Computed values

hydroxylated α-cristobalite SiO2(101) (single silanols, 4.9 OH/nm²), N atom (in C10H26HfN3; bonded to 2 C and Hf; one of 2 alike) of the adsorbed product of the step O-Hf(NEt2)3* → O-Hf(NHEt)(NEt2)2* + CH2=CH2 (earlier: Hf(NEt2)4 binds at O-H and loses NEt2 as HNEt2), surface coverage 0.61 nm⁻² by r²SCAN ΔSCF on r²SCAN+rVV10 geometries (remark: not checked against measurements; the product may have lower forms) → ΔBE(N 1s) relative to N bonded to 2 C and Hf in Hf(NEt2)4(g) 0.10 eV, initial-state part of the N 1s shift (relative to N bonded to 2 C and Hf in gaseous Hf(NEt2)4) 0.56 eV
the aqueous cleavage of the Ta-N bond of TaO(OH)2-NHTaO(OH)2 (a cluster model of the oxidised surface of a nitride of Ta) by H3PO4, 3 further explicit waters, etchant at 1 mol/L, an alternative to the lowest path found, a path on which the metal first binds the new group by ωB97M-V/SMD//B3LYP-D4 (remark: this method missed its lab check; the metal has fewer neighbors than in many solids, so may react far more easily than its film; the metal may hold too few waters; ωB97M-V's barriers on metals are below measured ones; forms with a further bridge, which can be much lower, were left out) → ΔG‡ at 25 °C (maximum rise in G from the reactants or any prior minimum) 57.4 kJ mol⁻¹
splitting of surface-bound HCHO into surface-bound HCO and H on the ruthenium (0001) surface already carrying 1.9 ethylcyclopentadienyl ligands per square nanometer, 1.59 nm² surface supercell by harmonic transition-state theory on optB88-vdW//rev-vdW-DF2 (remark: the same calculation in rev-vdW-DF2 missed its lab check on clean surfaces' barriers; any barrier to entering the layer is left out) → log10 of the reactive sticking coefficient at 300 °C, neglecting site blocking by the layer 0.0
the reaction ZrCpCl2* → ZrCl2* + (Cp)* on Al-terminated D023-ZrAl3(110) by RPBE//rev-vdW-DF2 (remark: only an estimate, as no saddle converged) → intrinsic activation energy of the surface step, from the adsorbed reactant 1.57 eV
clean (110) surface of molybdenum, C atom (bonded to 3 H and N; one of 4 alike) of intact adsorbed Mo(NtBu)2(NMe2)2, surface coverage 0.65 nm⁻² by RPBE ΔSCF on r²SCAN+rVV10 geometries (remark: its lab check passed, but had no case like this; at best metastable, as a reacted form is lower) → C 1s binding energy (referenced to the Fermi level, calibrated to one measured line) 285.40 eV
wurtzite GaN, pair made of a Cd substitutional on Ga and the Be interstitial, global-minimum configuration found for each charge state by HSE (remark: not checked against measurements) → minimum eigenvalue of the elastic dipole tensor P(q = +1), electron chemical potential at the VBM (positive for a defect that expands the host) 15.4 eV, P_2 (principal elastic dipole components ordered P_1 ≤ P_2 ≤ P_3, positive = expansive), q = +1, E_F = E_VBM 18.5 eV, largest principal value of the elastic dipole tensor in charge state +1 with the Fermi level at the VBM (positive for lattice expansion) 19.4 eV
splitting of Co(CO)3(NO)* into Co(CO)2(NO)* and CO* on the silicon-terminated (111) face of CoSi2 already carrying 5.4 adsorbed cobalt atoms per square nanometer, 1.12 nm² surface supercell by RPBE//rev-vdW-DF2 (remark: an adsorbed state may be short-lived; it may split as it lands; no saddle was found on the path) → forward barrier on the proposed reaction coordinate, measured from the adsorbed reactant 0.00 eV
SF6 adsorbate on a clean In0.5Ga0.5As(110) substrate, intact molecule, surface coverage 0.69 nm^-2 by r²SCAN+rVV10 (remark: this method missed its lab check; the alloy is an ordered stand-in; at best metastable, as a reacted form is lower in r2SCAN+rVV10) → electronic adsorption energy ΔE_ads, exothermic negative -0.30 eV